Simulation summary

r²SCAN+U gives CoCrF6Li (#102) a maximum on-site magnetic moment of 2.64 μ_B, a magnetisation μ0M of 0.00 T and a min(E_non-FM) − EFM of -8 meV per magnetic atom. PBE predicts that O6Ta2Ti (#136) has a ρ_calc of 7.94 g/cm³, an energy relative to competing phases of 26 meV atom⁻¹, an atomization energy per atom of 7.24 eV per atom and a DOS at EF of 0.33 per eV per atom. r²SCAN gives BeCaH4 (#141) a formation energy per atom of -0.41 eV per atom. r²SCAN+rVV10 gives Ag3Bi4La3 (#220) a total magnetic moment per atom of 0.00 μB per atom.